Simulation summary

At the PBEsol + Landauer transport level, fluorite CoSi2 Σ5 (310)[001] symmetric tilt grain boundary with Mn replacing Si (GB solute coverage = 1.12 atoms nm⁻²) (remark: the same calculation in r2SCAN missed its lab check on pure metals' clean boundaries; a lower structure may exist; what a magnetic solute adds depends strongly on the functional; may not be converged) shows a specific resistance added to the clean boundary's of 0.24 fΩ m², a specific resistance of 2.47 fΩ m², a mean electron reflection probability of 66.6 % and a Landauer conductance per area of 0.2698 ×10¹⁵ S/m².
According to r2SCAN + Landauer transport, the Ni-doped (20-21)[1-210] symmetric tilt grain boundary in hcp Ru (substitutional solute on the Ru site, 4.18 atoms nm⁻²) (remark: this method missed its lab check on pure metals' clean boundaries; may not be converged) has a specific resistance added to the clean boundary's of 0.235 fΩ m², a specific resistance of 0.701 fΩ m², a mean electron reflection probability of 51.3 % and a Landauer conductance per area of 0.7319 ×10¹⁵ S/m².
According to LAK + Landauer transport, Ni-for-Sc substitution at the Σ3 (112)[1-10] STGB of L1₂-ordered Al3Sc (GB solute coverage = 0.61 atoms nm⁻²) (remark: the same calculation in r2SCAN missed its lab check on pure metals' clean boundaries; may not be converged) has a specific resistance added to the clean boundary's of 0.13 fΩ m², a specific resistance of 1.91 fΩ m², a mean electron reflection probability of 51.7 % and a Landauer conductance per area of 0.2711 ×10¹⁵ S/m².
According to LAK + Landauer transport, Ni at the symmetric Σ9 (114)[1-10] tilt GB in Cu (fcc) (substitutional solute on the Cu site, 3.69 atoms nm⁻²) (remark: the same calculation in r2SCAN missed its lab check on pure metals' clean boundaries; a lower structure may exist; the solute hardly binds there; the solute's site lies off the boundary plane; may not be converged) has a specific resistance added to the clean boundary's of 0.041 fΩ m², a specific resistance of 0.163 fΩ m², a mean electron reflection probability of 15.5 % and a Landauer conductance per area of 0.9546 ×10¹⁵ S/m².
At the PBEsol with spin–orbit coupling + Landauer transport level, the B-doped Σ17(530)[001] symmetric tilt grain boundary in bcc W (interstitial solute, areal density 1.14 nm⁻²) (remark: the same calculation in r2SCAN missed its lab check on pure metals' clean boundaries; may not be converged) shows a specific resistance added to the clean boundary's of -0.080 fΩ m², a specific resistance of 1.55 fΩ m², a mean electron reflection probability of 54.7 % and a Landauer conductance per area of 0.3538 ×10¹⁵ S/m².
At the LAK + Landauer transport level, a CsCl-type NiAl bicrystal with Ti-for-Al substitution at its Σ5 (210)[001] symmetric tilt boundary (GB solute coverage = 5.45 atoms nm⁻²) (remark: the same calculation in r2SCAN missed its lab check on pure metals' clean boundaries; may not be converged) shows a specific resistance added to the clean boundary's of 0.551 fΩ m², a specific resistance of 1.40 fΩ m², a mean electron reflection probability of 58.7 % and a Landauer conductance per area of 0.4188 ×10¹⁵ S/m².
According to LAK + Landauer transport, Ta solute at the fcc Rh Σ7 (321)[-111] STGB (substitutional solute on the Rh site, 1.23 atoms nm⁻²) (remark: the same calculation in r2SCAN missed its lab check on pure metals' clean boundaries; may not be converged) has a specific resistance added to the clean boundary's of 0.031 fΩ m², a specific resistance of 0.526 fΩ m², a mean electron reflection probability of 55.0 % and a Landauer conductance per area of 1.047 ×10¹⁵ S/m².
According to LAK + Landauer transport, the bcc Mo Σ13(431)[-111] symmetric tilt GB with Zn solute (substitutional solute on the Mo site, 0.99 atoms nm⁻²) (remark: the same calculation in r2SCAN missed its lab check on pure metals' clean boundaries; may not be converged) has a specific resistance added to the clean boundary's of 0.069 fΩ m², a specific resistance of 0.932 fΩ m², a mean electron reflection probability of 51.5 % and a Landauer conductance per area of 0.5529 ×10¹⁵ S/m².
According to LAK + Landauer transport, Ni substituting for Ru at the Σ5 (210)[001] symmetric tilt grain boundary in CsCl-type RuAl (2.51 solute atoms per nm²) (remark: the same calculation in r2SCAN missed its lab check on pure metals' clean boundaries; the solute hardly binds there; the solute's site lies off the boundary plane; may not be converged) has a specific resistance added to the clean boundary's of 0.42 fΩ m², a specific resistance of 2.37 fΩ m², a mean electron reflection probability of 75.9 % and a Landauer conductance per area of 0.3206 ×10¹⁵ S/m².
According to PBEsol + Landauer transport, Zn substituting for Ni at the (011) twin boundary in MnP-type NiSi (3.01 solute atoms per nm²) (remark: the same calculation in r2SCAN missed its lab check on pure metals' clean boundaries; may not be converged) has a specific resistance added to the clean boundary's of 0.070 fΩ m², a specific resistance of 1.85 fΩ m², a mean electron reflection probability of 51.3 % and a Landauer conductance per area of 0.2775 ×10¹⁵ S/m².
At the PBEsol with spin–orbit coupling + Landauer transport level, W solute at the fcc Ir Σ7 (321)[-111] STGB (substitutional solute on the Ir site, 1.21 atoms nm⁻²) (remark: the same calculation in r2SCAN missed its lab check on pure metals' clean boundaries; the solute hardly binds there; the solute's site lies off the boundary plane; may not be converged) shows a specific resistance added to the clean boundary's of 0.069 fΩ m², a specific resistance of 0.812 fΩ m², a mean electron reflection probability of 60.8 % and a Landauer conductance per area of 0.7490 ×10¹⁵ S/m².
According to PBEsol + Landauer transport, Mg on the Al site at the (112)[1-10] symmetric tilt grain boundary of θ-CuAl2 (GB solute coverage = 1.21 atoms nm⁻²) (remark: the same calculation in r2SCAN missed its lab check on pure metals' clean boundaries; may include another fault beside the boundary; a lower structure may exist; may not be converged) has a specific resistance added to the clean boundary's of 0.016 fΩ m², a specific resistance of 0.532 fΩ m², a mean electron reflection probability of 35.3 % and a Landauer conductance per area of 0.6647 ×10¹⁵ S/m².